Calculated properties

Within HSE06-D3(BJ)//r2SCAN+rVV10, the reaction O-SiMe3* + GaMe3 → O-GaMe2* + SiMe4 (inhibitor's displacement; following O-H* + SiMe3(NMe2) → O-SiMe3* + HNMe2; the grafted Si is bonded to one O of the surface) on α-cristobalite SiO2(101) with 4.9 single silanols per nm² (1.63 nm² cell) (remark: not checked against measurements) is found to have an adsorption energy before reaction (negative if bound) of -0.89 eV, a reaction energy (from the separated reactants to the separated products) of 0.08 eV, a reaction energy (from the separated reactants to the separated products, at the best site found) of -0.07 eV, a reaction energy (from the separated reactants to the adsorbed products, before desorption) of -0.43 eV and a desorption energy of the gaseous product of 0.51 eV.

Within optB88-vdW//r2SCAN+rVV10, the reaction [C2H2N3]* + MoO2Cl2 → Cl* + [C2H2N3]MoO2Cl at a full inhibitor layer of 1,2,4-triazole (bound by triazole + NH2* → C2H2N3* + NH3; 3.4 per nm²) on amorphous Si3N4 with 4.3 NH2 and 4.3 NH per 100 Å² of surface (slab cell with a surface area of 1.16 nm²) (remark: not checked against measurements; an unconfirmed saddle; its edge-sharing tetrahedra may be unusually reactive; one patch of a glass that a learned potential made; the slab has a lower form) is found to have a transition-state energy (relative to the separated reactants) of 0.51 eV and an activation barrier (from the adsorbed state) of 1.80 eV.

CH2NCCH_ads on ruthenium (10-11) was studied in rev-vdW-DF2 (remark: this method missed its lab check on binding energies), where its harmonic free energy of adsorption at 10 Pa (200 °C) equals -3.13 eV, its harmonic free energy of adsorption at 10 Pa (300 °C) equals -2.83 eV and its harmonic free energy of adsorption at 10 Pa (400 °C) equals -2.52 eV.

Within transition-state theory on r2SCAN+rVV10, H2O adsorbed on a full inhibitor layer of aniline (bound by aniline → C6H6N* + ½ H2; 2.6 per nm²) on pristine Mo(110) (slab cell with a surface area of 1.54 nm²) (remark: this method missed its lab check on layers' densities and losses) is found to have a Arrhenius activation energy of molecular desorption (250 °C) of 0.17 eV, a log10 of the prefactor of molecular desorption in s⁻¹ (250 °C) of 13.8, a log10 of the rate constant of molecular desorption in s⁻¹ (150 °C) of 11.8, a log10 of the rate constant of molecular desorption in s⁻¹ (250 °C) of 12.2, a log10 of the rate constant of molecular desorption in s⁻¹ (350 °C) of 12.5 and a log10 of the rate constant of molecular desorption in s⁻¹ (450 °C) of 12.6.

The reaction [C6H6N]* + WF6 → F* + [C6H6N]WF5 at a full inhibitor layer of aniline (bound by aniline → C6H6N* + ½ H2; 4.5 per nm²) on bare TiN(100) (1.78 nm² cell, gas at 10 Pa) was studied in transition-state theory on r2SCAN+rVV10 (remark: not checked against measurements; from a constrained structure, not a true saddle; in the adsorbed product the ligand only bridges to the surface; other bonds change too; the top may be a constrained point on the way into the layer; with estimated vibrations), where its log10 of the net rate per site in s⁻¹, ignoring competing reactions (250 °C) equals -10.7, its log10 of the net rate per site in s⁻¹, ignoring competing reactions (400 °C) equals -8.2 and its log10 of the net rate per site in s⁻¹, ignoring competing reactions (550 °C) equals -6.6.

the gas-phase reaction Cu(P(CH3)3)(acac) → Cu(P(CH3)3) + acac (acac: acetylacetonate) was studied in RPBE//PBE0-D3(BJ) (remark: not checked against measurements), where its reaction enthalpy at 298 K equals 358.6 kJ/mol.

Within DFT-HSE06, interstitial C in wurtzite AlN [P63mc] (charge 0, spin 1, about Cs symmetry, nucleus: Al with 3 N at 1.86 to 1.87 Å and 1 C at 1.91 Å, 1.91 Å from the atom with the most spin, mean of 2 alike) (remark: the ground state is unsure) is found to have a quadrupole coupling eQVzz/h of ²⁷Al of 5.51 MHz, a field-gradient asymmetry η of 0.12, a net spin on the atom (in its Voronoi cell) of 0.082 electrons, a net s spin on the atom (in its PAW sphere) of 0.018 electrons, a net p spin on the atom (in its PAW sphere) of 0.035 electrons and a net d spin on the atom (in its PAW sphere) of 0.017 electrons.

Within r2SCAN ΔSCF on HSE06 geometries, an O atom (bonded to 3 Zr at 2.08 to 2.25 Å; 5.2 Å from the defect's centre; 4.4 Å into the amorphous ZrO2 from the interface) at an O vacancy (charge +2; 1.7 Å into the amorphous ZrO2 from the interface) in a stack of all-amorphous ZrO2-on-Al2O3 stack (remark: atoms' shifts narrowly missed their lab check; one small model of the interface; includes a wider rearrangement of the stack) is found to have a core-level O 1s binding-energy shift (relative to the mean line inside the amorphous ZrO2 without the defect) of 0.51 eV.

Si nitride Si-N bond cleavage by NH2O⁻ (Si(NHSiH3)2F-NHSiH3 cluster, aqueous phase) (3 additional explicit H₂O, etchant at 1 mol L⁻¹, associative reaction path) was studied in LC-ωPBE-D3(BJ)/SMD//B3LYP-D4 (remark: this method missed its lab check; the change with temperature is unreliable; ωB97M-V's Si-N barriers are far below those from measured etch rates), where its log10 of the Eyring rate per bond in s⁻¹ (80 °C, 1 mol/L of etchant) equals 3.4.

the reaction CCCHCHCHCHCHO* + O* → CCCHCHCHCHCO* + OH* on the Cu(111) surface was studied in rev-vdW-DF2, where its C-H distance in the transition state (breaking bond) equals 1.46 Å, its H-O distance in the transition state (forming bond) equals 1.20 Å, its magnitude of the transition state's imaginary frequency (rigid slab) equals 1361 cm-1, its net Bader charge on the adsorbate in the transition state equals -1.91 e and its zero-point correction to the forward barrier equals -0.17 eV.

The etch step (*Si)SiF3 + F(g) → *Si• + SiF4(g) (F• breaking the last Si-Si back bond; once the site has reacted with 2 HF) on Si(100)(2×1)-H, one H atop each dimer atom (A = 1.18 nm² per surface cell) was studied in HSE06-D3(BJ)//r2SCAN+rVV10 (remark: not checked against measurements), where its reaction energy (from the separated reactants to the separated products) equals -3.98 eV.

Slip by 1/2[1-10] on (111) in N1 Zr1 [Fm-3m] was studied in LDA on r2SCAN geometries (remark: not checked against measurements), where its unstable stacking fault energy (relaxed only along the normal) equals 2477 mJ/m².

Hg on a lattice site in Ge (spin magnetic moments of 2 and 1 μB in charge states 0 and -1, respectively) was studied in HISS (remark: the spin is unsure; such values missed their lab check), where its vertical emission energy if radiative (electron capture at charge 0) equals 0.79 eV, its vertical photoionization energy (electron release from charge -1) equals 0.93 eV, its vertical emission energy if radiative (hole capture at charge -1) equals 0.13 eV and its vertical photoionization energy (hole release from charge 0) equals 0.27 eV.

an antipolar Pbca HfO2 (210) slab in vacuum (5 cation layers) (indices in the a, b, c = 10.0, 5.2, 5.0 Å setting, adsorbate-free) was studied in r2SCAN+rVV10 (remark: not checked against measurements), where its effective coordination number in cation layer 1 (counted from the face with the higher vacuum level) equals 4.6, its effective coordination number in cation layer 2 (counted from the face with the higher vacuum level) equals 6.7, its effective coordination number in cation layer 3 (counted from the face with the higher vacuum level) equals 6.9, its effective coordination number in cation layer 4 (counted from the face with the higher vacuum level) equals 6.7 and its effective coordination number in cation layer 5 (counted from the face with the higher vacuum level) equals 5.3.

The etch step (*Ge)(*Si)SiCl2 + HCl(g) → (*Si)SiCl3 + *GeH (HCl breaking the Si-Ge back bond; once the site has reacted with 1 HCl) on Si0.5Ge0.5(100)(2×1) with one Cl per dimer atom (A = 1.22 nm² per surface cell) was studied in r2SCAN+rVV10 (remark: this method missed its lab check on barriers; includes the strain of a crowded layer; one random arrangement of the alloy), where its activation barrier (from the adsorbed state) equals 1.62 eV, its transition-state energy (relative to the separated reactants) equals 1.45 eV and its overall barrier (largest rise from any state to a later one) equals 1.62 eV.

An O atom (bonded to 2 Ga at 1.82 to 1.85 Å) in a-InGaZnO4 obtained at a quenching rate of 270 K ps⁻¹ (pristine, quenched model 6) was studied in r2SCAN with semicore states (remark: such values missed their lab check; a learned potential made the glass; the sign means little, as η is near 1), where its quadrupole coupling C_Q of ¹⁷O equals 4.64 MHz.

gaseous Zn(dmae)2 (name: bis(2-dimethylaminoethoxo)zinc) was studied in ωB97M-V//ωB97X-D3(BJ) (remark: not checked against measurements), where its vertical ionization energy equals 8.17 eV and its adiabatic ionization energy (the cation is rearranged) equals 7.40 eV.

Rh(CH3C(O)CHC(CH2)O)(C2H4)2 adsorbed on Rh(111) precovered with 23.5 B per nm² (lateral cell area: 1.57 nm²) was studied in RPBE//rev-vdW-DF2 (remark: the same calculation in rev-vdW-DF2 missed its lab check on clean surfaces; the surface itself rearranges; the layer rearranges into a lower form than its reference; the search may have missed a lower arrangement of the layer; it binds differently on the clean surface), where its change in adsorption energy from the clean surface (positive if weaker) equals -1.43 eV.

Interstitial Zn in C [Fd-3m] (charge -1, 1 unpaired electron, no free-carrier scattering, 1e20 defects/cm³) was studied in HSE06 (partly with r2SCAN force constants) + T-matrix and Boltzmann transport (remark: the same calculation in r2SCAN missed its lab check on dopants that give free carriers; leaves out scattering by the defect's spin or reorientation; from a small supercell, whose images affect the defect strongly), where its reduction of the lattice thermal conductivity at 300 K equals 81 % and its added thermal resistivity at 300 K equals 1.6 m K/kW.

monoclinic (P21/c) HfO2 with Y on 3.12% of the cation sites, Gd on 3.12% of the cation sites and compensating vacancies on 1.56% of the O sites (stress-free, one quasi-random Hf30YGdO63 cell) was studied in r2SCAN+rVV10, where its mean static permittivity (at fixed strain) equals 17.2, its lowest principal static permittivity (at fixed strain) equals 14.4, its middle principal static permittivity (at fixed strain) equals 18.0 and its highest principal static permittivity (at fixed strain) equals 19.3.

Within RPBE//r2SCAN+rVV10, the reaction H2S(g) → S(surface) + H2(g) on initially bare Ni(111), after adsorbing 1.6 S per nm² (0.62 nm² cell) (remark: r2SCAN+rVV10 missed its lab check; its electronic state is in doubt) is found to have a mean reaction energy (from zero up to this coverage) of -1.45 eV.

Within transition-state theory on rev-vdW-DF2//r2SCAN+rVV10, MoO2Cl2 adsorbed on a full inhibitor layer of acetylacetone (enol) (bound by Hacac → C5H7O2* + ½ H2; 2.4 per nm²), less one molecule per cell, on pristine Pt(111) (lateral cell area 1.67 nm², under 10 Pa of gas) (remark: not checked against measurements; with estimated vibrations) is found to have a log10 of the equilibrium fractional coverage by the intact molecule, ignoring reactions (400 °C) of -2.6.

Within ωB97M-V//ωB97X-D3(BJ), the gas-phase dissociation AcOtBu⁻ (in loosely held pieces) → tBu + OAc⁻ (parent molecule: tert-butyl acetate) (remark: not checked against measurements; the ion is at best metastable) is found to have a dissociation energy at 0 K of 0.35 eV.

the dissociation of adsorbed CH3Cl into adsorbed CH3 and adsorbed Cl on the Si-terminated (021) surface of C49-TiSi2 (indexed with a < c < b) was studied in r2SCAN+rVV10//rev-vdW-DF2 (remark: the same calculation in rev-vdW-DF2 missed its lab check), where its activation barrier from the adsorbed reactant equals 0.33 eV and its energy of the transition state relative to the gas-phase reactant equals 0.04 eV.